Computed values

1. hcp Hf (space group P63/mmc): BEEF-vdW DOS within ~0.2 eV of EF 0.791 states/eV per atom, ⟨vF⟩ 4.012 10⁵ m/s, ΔE relative to R-3m -33.33 meV/atom